When orthorhombic TaNbO5 [Pmc21] is calculated with LDA, the avg. distance from Nb to its 5 NNs is 1.909 Å.